crystal & symmetry & case & theory & remark & result \\
\hline
A15 V3Ge & Pm-3n & -3% biaxial strain in the (001) plane & PET-OMAD-S (machine-learned potential) & - & energy relative to the unstrained cell 24.21 meV/atom; mean in-plane stress, positive in tension -10.31 GPa \\
HfZr₃N₄ & #123 & +2.4% biaxial strain parallel to (001) & LDA & doubtful: it includes the strain energy of another functional's geometry & energy relative to the unstrained cell 53.78 meV/atom \\